Computed values

[r2SCAN] YZrB4 [P6/mmm], (11-24) surface plane: surface energy = 2.58 J/m²
[r2SCAN] HfCdB [R-3m]: calculated band gap = 0.00 eV